DFT results

Compound & Space group & Case & Functional & Result \\
\hline
rhombohedral Ga2InB2As5 & R3m & - & PBEsol & min. optical phonon freq. at Γ (imag. as negative) 38.54 cm^-1 \\
tetragonal SnCd4S5 & I4/mmm & 1 GPa & r2SCAN & min. optical phonon freq. at Γ (imag. as negative) 42.23 cm^-1 \\
NiCuAg3 & Cm & at 4 GPa & MACE-MPA-0 (machine-learned potential) & min. optical phonon freq. at Γ (imag. as negative) 99.60 cm^-1 \\
rhombohedral ordered Zn0.25Hg0.75Te & R3m & - & SevenNet-0 (machine-learned potential) & min. optical phonon freq. at Γ (imag. as negative) 17.46 cm^-1 \\
tetragonal MgGaZnTa & I-4m2 & same cell size and shape as TaZnGaAl & HSE06 & min. optical phonon freq. at Γ (imag. as negative) 98.22 cm^-1 \\
hexagonal AlNaPH & P63mc & 7.5 GPa & PBEsol & min. optical phonon freq. at Γ (imag. as negative) 111.0 cm^-1; average electronic part of the relative permittivity 6.373; directionally averaged long-wavelength refractive index 2.525; extraordinary minus ordinary refractive index -0.353 \\
cubic CdHe2SnF6 & Fm-3m & - & HSE06 & min. optical phonon freq. at Γ (imag. as negative) 33.45 cm^-1 \\
Cd2HgS2Te & Imm2 & -1.5% biaxial strain in the (010) plane & r2SCAN & min. optical phonon freq. at Γ (imag. as negative) 27.00 cm^-1 \\